Computed values

crystal; space group; case; theory; remark; result
La2SnO5; Pbam, no. 55; -; HSE06; -; calculated band gap 3.85 eV
MgRu6As4; P-6m2, no. 187; neutral magnesium-on-ruthenium antisite (Mg(Ru)) (4-fold site), simulation box of 33 atoms; rev-vdW-DF2; -; near-Fermi-level density of states (DOS, window half-width ≈ 0.4 eV) 0.608 states/eV per atom
In6AlN7; R3m, no. 160; tin atom occupying an aluminum lattice site (Sn(Al)), 1 out of 4; r²SCAN+D3(BJ); doubtful; substitution energy 2.56 eV
(11-20)-oriented MgYCuP2 surface; P3m1, no. 156; film thickness 16.0 Å; HSE06; -; ionization potential (IP) 4.25 eV